DFT results

Crystal; Symmetry; System; Method; Result; experimental value
tetragonal ScB₂C₂; P4/mbm; -; DFT (r2SCAN); "density 3.32 g/cm³; energy above competing phases 84 meV/atom; cohesive energy 6.79 eV/atom; states at Fermi level 0.18 per eV per atom"; ScB2C2 (Pbam): density 3.35 g/cm³ (from unit cell)
triclinic PbBi₂MgTi₂O₉; P1; -; hybrid DFT (HSE06); "calculated least direct gap 4.21 eV; calculated band gap with spin-orbit coupling 3.18 eV; density 7.18 g/cm³; energy above competing phases 13 meV/atom"; -
orthorhombic Mo₃C₂; Pmn2₁; -; DFT (r2SCAN); volume 11.7 Å³/atom; -
orthorhombic Hf₃O₃N₂; Cmcm; -; DFT (r2SCAN); net magnetic moment 0.00 μB/atom; -
tetragonal Ag₂CdTiTe₄; I4̄2m; temperature: 300, bands: hse06, carriers: holes, doping: 19; strained cells' stresses (r2SCAN); longitudinal modulus, as AMSET was given it 56 GPa; -
tetragonal Mg₆As₃P; P4₂/nmc; -; r2SCAN+rVV10; calculated band gap 1.64 eV; -
Cs2BeTiO4; F-43m; -; DFT (r2SCAN); "shear modulus 43 GPa; Young's modulus 111 GPa"; -
trigonal CsKSn₂Sb₂; P3m1; -; r2SCAN+rVV10; "shear modulus 15 GPa; Young's modulus 38 GPa"; -
trigonal InSnGeTe₃; P3m1; -; DFT (r2SCAN); "shear modulus 21 GPa; Young's modulus 55 GPa"; -
hexagonal As₂S₃ (arsenic trisulfide); P6₃; temperature: 600, bands: hse06, doping: 21; Boltzmann transport with scattering in proportion to the density of states (r2SCAN's bands fitted to HSE06's, with spin-orbit coupling); Seebeck coefficient with 10²¹ electrons per cm³ at 600 K, with scattering in proportion to the density of states -120 μV/K; -
tetragonal Pb₂TiSnO₆; P4mm; -; DFT (r2SCAN); net magnetic moment 0.00 μB/atom; -
rhombohedral AgPbZrNbO₆; R3; -; DFT (r2SCAN); electronic permittivity by r2SCAN 5.77; -